| crystal | symmetry | method | remark | E_f [eV per atom] | observed |
|---|---|---|---|---|---|
| GaYO3 | #12 | GGA-PBEsol | - | -2.78 | - |
| CsCl-type cobalt monosilicide | #221 | MACE-MPA-0 (machine-learned potential) | - | -0.44 | CoSi (P213): formation enthalpy -100.4 kJ/mol (298 K) |
| dinickel germanide | #194 | LDA | doubtful: it includes the strain energy of another functional's geometry | -0.33 | Ni2Ge (Pnma): formation enthalpy -110.1 kJ/mol |
| Ni2Rh | #164 | GGA-PBE | - | 0.05 | - |
| Sn2Ge5Si5 | #156 | revTPSS | doubtful: it includes the strain energy of another functional's geometry | 0.09 | - |
| InGaPSb | I-4m2 | PET-OMAD-S (machine-learned potential) | - | -0.13 | - |
| Ni2CoFe | #25 | GGA-PBEsol | - | -0.06 | - |
| Pd5La | #191 | MACE-MPA-0 (machine-learned potential) | - | -0.58 | - |
| Bi7Pt4Sb | #146 | r²SCAN | doubtful: it includes the strain energy of another functional's geometry | -0.29 | - |
| NaCuClBr | R3m | GGA-PBE | - | -0.94 | - |
| GaMg6Sb | #25 | PBE+D3(BJ) | doubtful: it includes the strain energy of another functional's geometry | -0.04 | - |
| MnYNa2F7 | #74 | PBE+U | - | -3.50 | - |
| FeMnSb | #129 | PET-OMat-S (machine-learned potential) | - | 0.03 | - |
| Pb2SnTiO6 | P4mm | LDA | - | -2.20 | - |
| Cu5Pd5EuK | #35 | GGA-PBEsol | - | -0.16 | - |
| ZnCu3S4 | P4mm | rev-vdW-DF2 | - | -0.09 | - |
| Nb2LiKO6 | #155 | SevenNet-0 (machine-learned potential) | - | -2.42 | - |
| AlCuSi2O6 | #15 | GGA-PBE | - | -2.35 | - |
| In6PAs5 | Cm | r2SCAN+rVV10 | doubtful: it includes the strain energy of another functional's geometry | -0.35 | - |
| TiMo2CN2 | P-3m1 | vdW-DF-cx | doubtful: it includes the strain energy of another functional's geometry | -0.91 | - |
| VGeSi | #107 | LDA | - | -0.33 | - |
| MgGeO2 | #8 | rev-vdW-DF2 | - | -1.96 | - |
| Pt2CoFe | #65 | GGA-PBEsol | - | -0.13 | - |
| ZrHfSr2O6 | #225 | SevenNet-l3i5 (machine-learned potential) | - | -3.28 | - |
| Mo2TiSi2C5 | #160 | SevenNet-0 (machine-learned potential) | - | -0.03 | - |
| Fe3Pd4Ni2Si3 | P-3m1 | AM05 | doubtful: it includes the strain energy of another functional's geometry | -0.31 | - |
| SrZrSi2 | Amm2 | GGA-PBEsol | - | -0.49 | - |
| Al2NP | #166 | GGA-PBEsol | - | -0.52 | - |
| CdZnS2 | P-6m2 | rVV10 | - | -0.52 | - |
| WZnSr2S6 | #225 | GGA-PBE | - | -0.91 | - |
| NiHfSi2 | #51 | GGA-PBE | - | -0.49 | - |
| Tl6Sb5Bi | #115 | optB88-vdW | - | 0.20 | - |